First-principles data

wurtzite InP (P6₃mc, no. 186) / a fit to the RPA's screening (on r2SCAN's bands) / inverse screening length μ 1.19 Å⁻¹
Al1 Bi1 Cl4 Te1 (I4̄, no. 82) / a fit to the RPA's screening (on r2SCAN's bands) / inverse screening length μ 1.15 Å⁻¹
Ag1 Al1 Si1 Te4 (I4̄, no. 82) / a fit to the RPA's screening (on r2SCAN's bands) / inverse screening length μ 1.16 Å⁻¹
chalcopyrite CuGaS₂ (I4̄2d, no. 122) / a fit to the RPA's screening (on r2SCAN's bands) / inverse screening length μ 1.29 Å⁻¹
Al1 Cs1 F4 (P6̄2m, no. 189) / a fit to the RPA's screening (on r2SCAN's bands) / inverse screening length μ 1.41 Å⁻¹
Ag2 Hg1 S3 Se1 Si1 (Cm, no. 8) / a fit to the RPA's screening (on r2SCAN's bands) / inverse screening length μ 1.24 Å⁻¹
Ca₃Al₂Si₃O₁₂ garnet / a fit to the RPA's screening (on r2SCAN's bands) / inverse screening length μ 1.47 Å⁻¹
palmierite-type Ba₃Nb₂O₈ (R3̄m, no. 166) / a fit to the RPA's screening (on r2SCAN's bands) / inverse screening length μ 1.36 Å⁻¹
Al4 As4 Cd1 Se1 (R3m, no. 160) / a fit to the RPA's screening (on r2SCAN's bands) / inverse screening length μ 1.17 Å⁻¹
Ag2 Mg1 Si1 Te4 (I4̄, no. 82) / a fit to the RPA's screening (on r2SCAN's bands) / inverse screening length μ 1.15 Å⁻¹
sulvanite-type Cu₃TaS₄ / a fit to the RPA's screening (on r2SCAN's bands) / inverse screening length μ 1.27 Å⁻¹
In2GeTe (I-42d) / a fit to the RPA's screening (on r2SCAN's bands) / inverse screening length μ 1.11 Å⁻¹
chalcopyrite BeSiAs₂ (I4̄2d, no. 122) / a fit to the RPA's screening (on r2SCAN's bands) / inverse screening length μ 1.24 Å⁻¹
Cu2 K1 Se4 Ta1 (Ama2, no. 40) / a fit to the RPA's screening (on r2SCAN's bands) / inverse screening length μ 1.22 Å⁻¹
O12 U1 Y6 (R3̄, no. 148) / a fit to the RPA's screening (on r2SCAN's bands) / inverse screening length μ 1.41 Å⁻¹
YBiSn2O7 (Imma) / a fit to the RPA's screening (on r2SCAN's bands) / inverse screening length μ 1.40 Å⁻¹